First-principles data

Pb2Ge3C (space group Cm, #8), under an applied pressure of 6 GPa; r2SCAN meta-GGA; lowest zone-center optical phonon frequency (negative if imaginary) 34.61 1/cm